HSE06 on r2SCAN geometries gives an O atom (of a hydroxyl; neighbours Zn at 1.98 Å (which has 4 O), In at 2.15 Å (5 O), In at 2.49 Å (6 O); H at 1.020 Å; 1.02 Å from the defect) at interstitial H (charge +1; as a hydroxyl; nearest metals Zn at 2.3 Å, Ga at 2.5 Å, In at 2.6 Å, Zn at 2.8 Å and In at 2.9 Å) in reduced-density amorphous InGaZnO₄ (ρ = 5.53 g cm⁻³) (remark: such values missed their lab check; a learned potential made the glass) a quadrupole coupling C_Q of ¹⁷O of -3.24 MHz and a field-gradient asymmetry η of 0.86.